Within r²SCAN+U, Mg₂Ru₃O₈ (C2/m) is found to have a theoretical smallest direct gap of 1.27 eV.